DFT results

[DD-r²SCAN] carbon in Fd3̄m, no. 227, Pd_C defect, net spin 0 μB at charge +2 and 1 μB at charge +1 (remark: such barriers missed their lab check, and real ones can be far lower): classical activation energy for hole capture at charge +1, from the CC diagram = 0.83 eV, Marcus activation energy for hole capture by the defect in charge state +1 = 0.55 eV
[r2SCAN meta-GGA] amorphous In-Ga oxide (In:Ga = 3:1), O atom (bonded to 3 In and 1 Ga; to 2 In and 1 Ga without the defect; 3.33 Å from the defect) at interstitial H (charge -1; as a hydroxyl; nearest metals In at 2.6 Å, In at 2.6 Å, In at 2.7 Å, In at 2.7 Å and In at 3.1 Å) (remark: such values missed their lab check; a learned potential made the glass; metals trap two of the electrons, and in HSE06 such forms are almost never as stable as charge +1; includes a lasting rearrangement of the glass): ¹⁷O NMR quadrupolar coupling parameter C_Q = 2.26 MHz, asymmetry parameter of the nuclear quadrupole interaction = 0.63